DFT results

We ran r²SCAN on ZnRh2 in C2/m and found that its C_abs/V of a small sphere in water (400–700 nm) is 11 μm²/μm³ and its C_abs/V of a small sphere in water (700–1350 nm) is 2.9 μm²/μm³. When FeSc6P2 in Pmc21 is calculated with r²SCAN, the DOS at EF is 0.58 per eV per atom. When IrSrAs in I41md is calculated with r²SCAN, the average QTAIM charge of Sr is 1.42 e, the average QTAIM charge of Ir is -0.95 e and the average QTAIM charge of As is -0.47 e. We ran r²SCAN on Rh3CaO4 in Pm-3n and found that its rhodium 4d occupation number per atom is 7.6, its centre of gravity of the occupied Rh 4d states with respect to the Fermi energy is -2.30 eV, its oxygen 2p occupation number per atom is 5.0 and its centre of gravity of the occupied O 2p states with respect to the Fermi energy is -5.10 eV.